Simulation summary

| compound | space group | method | real relative permittivity (n² − k²) at 633 nm | Im(ε) at 633 nm |
|---|---|---|---|---|
| Zr3TiIn2 | Cmmm | DFT-r2SCAN | -2.2 | 23 |
| Nb6PdSn | Cmmm | DFT-r2SCAN | -2.1 | 33 |